HSE06+D3(BJ) run on In4Te2SeS (R3m, no. 160), Sn_In (site 1 of 4), 1 of 16 replaced finished: theoretical widest gap near the Fermi level = 0.484 eV, theoretical gap between filled and empty levels = 0.000 eV